Simulation summary

1. Rb2HfBr6 (space group I4/m): HSE06 calculated least direct gap 4.28 eV